At the DFT-r2SCAN level, Ba2Cu3O7Yb [#47] shows an E_f of -1.98 eV per atom.
At the DFT-r2SCAN level, SrLaMg6 [Amm2] shows an E_f of -0.04 eV per atom.
According to r2SCAN+rVV10, GdRbSe4 [#125] has an E_f of -1.36 eV per atom.
At the DFT-r2SCAN level, Ag3Ca6Cu [#11] shows an E_f of -0.15 eV per atom.
At the r2SCAN+rVV10 level, Np(HPO3)2 [C2/m] shows an E_f of -2.25 eV per atom.
At the r2SCAN+rVV10 level, AtBrSe [#1] shows an E_f of -0.05 eV per atom.
At the r2SCAN+U level, CsCoScF6 [C2/m] shows an E_f of -3.40 eV per atom.
At the DFT-r2SCAN level, Ba5PdRh [#15] shows an E_f of -0.23 eV per atom.